crystal, symmetry, system, theory, remark, specific surface energy [J m-2]
Zr2Ti2C3, C2/m, "(010) surface, 4.8 Å film", PBEsol, -, 3.1
Cs₂PdTe₂, "Immm, orthorhombic", "(010) slab, 16.4-Å-thick slab", PBEsol, -, 0.3
Ni₂CuIn, "I4/mmm, tetragonal", "(100) slab, 7.7-Å-thick slab", SevenNet-0 (machine-learned potential), -, 1.3
WTiO₄, "P2₁2₁2, orthorhombic", "(100) slab, 4.6-Å-thick slab", PBEsol, -, 1.3
TiSi, Cmmm, "(100) surface, 12.6 Å film", r2SCAN+rVV10, doubtful: it includes the strain energy of another functional's geometry, 1.8
PtGaGe, "F4̄3m, cubic", "(110) slab, 6.3-Å-thick slab", optB86b-vdW, doubtful: it includes the strain energy of another functional's geometry, 1.1
B₄P₂AsSb, "Cm, monoclinic", "(010) slab, 8.4-Å-thick slab", BEEF-vdW, doubtful: it includes the strain energy of another functional's geometry, 1.4
YSiO, "R3̄m, rhombohedral", "(112̄0) slab, 3.8-Å-thick slab", MACE-MPA-0 (machine-learned potential), -, 1.0
LaAgOSe, "P4/nmm, tetragonal", "(100) slab, 10.2-Å-thick slab", HSE06, -, 0.8
Nb₄Mo₃Ru₂, "P3̄m1, trigonal", "(101̄0) slab, 7.7-Å-thick slab", r2SCAN, -, 2.8
Y₂TeSe, "P6₃/mmc, hexagonal", "(112̄0) slab, 10.2-Å-thick slab", PET-MAD-S 1.6 (machine-learned potential), -, 0.9
NiPt, I41/amd, "(001) surface, 9.5 Å film", MEAM (force field), -, 2.1
Ta₆Cr₅Mn, "Immm, orthorhombic", "(001) slab, 13.0-Å-thick slab", HISS, doubtful: it includes the strain energy of another functional's geometry, 3.3
CaAg₂Se₂, "P3̄m1, trigonal", "(112̄0) slab, 8.6-Å-thick slab", PBEsol, -, 0.6
WMo₂AlN₄, "P3m1, trigonal", "(112̄0) slab, 5.9-Å-thick slab", r2SCAN, -, 1.4
FePt₃, "P6₃/mmc, hexagonal", "(0001) slab, 8.9-Å-thick slab", PBEsol, -, 1.9
rock-salt GaN, Fm-3m, "(110) surface, 7.5 Å film", PET-OMAD-S (machine-learned potential), -, 1.9
ZnMoO4, P2/c, "(001) surface, 7.3 Å film", HSE06, -, 0.8
MgLaNi₂As₂, "P3̄m1, trigonal", "(112̄0) slab, 8.2-Å-thick slab", r2SCAN+rVV10, -, 1.3
Li₂CdSb, "Fm3̄m, cubic", "(110) slab, 9.5-Å-thick slab", MS-PBEl, doubtful: it includes the strain energy of another functional's geometry, 0.4
La₉Ga₄, "I4/m, tetragonal", "(101) slab, 14.0-Å-thick slab", BEEF-vdW, doubtful: it includes the strain energy of another functional's geometry, 0.9
CaMgF4, C2/c, "(010) surface, 10.8 Å film", r2SCAN, -, 0.6
Rb₂NaZrOF₅, "I4mm, tetragonal", "(100) slab, 6.1-Å-thick slab", SevenNet-l3i5+D3(BJ) (machine-learned potential), -, 0.5
Pd₈AgZn₂, "C2/m, monoclinic", "(100) slab, 13.1-Å-thick slab", LDA, doubtful: it includes the strain energy of another functional's geometry, 2.2
MoCr₈, "I4/mmm, tetragonal", "(101) slab, 10.8-Å-thick slab", LDA, doubtful: it includes the strain energy of another functional's geometry, 3.9
Nb₂Ni₂GeSi, "Pmc2₁, orthorhombic", "(010) slab, 14.2-Å-thick slab", r2SCAN+rVV10, -, 2.8
AgCuIn₂Se₄, "I4̄2m, tetragonal", "(100) slab, 11.8-Å-thick slab", PBEsol, -, 0.8
Tl₅F₃Br₂, "C2/m, monoclinic", "(010) slab, 6.4-Å-thick slab", PBEsol, -, 0.1
W₂Mo₅, "I4/mmm, tetragonal", "(101) slab, 9.3-Å-thick slab", vdW-DF3-opt1, doubtful: it includes the strain energy of another functional's geometry, 3.7
VRh₃, "P6₃/mmc, hexagonal", "(0001) slab, 12.8-Å-thick slab", PET-OMat-S (machine-learned potential), -, 2.1
TiNi₂Si₂, "P4/nmm, tetragonal", "(100) slab, 3.6-Å-thick slab", PBEsol, -, 2.0
HfAs, "Cmcm, orthorhombic", "(010) slab, 9.7-Å-thick slab", r2SCAN+SOC, doubtful: it includes the strain energy of another functional's geometry, 1.2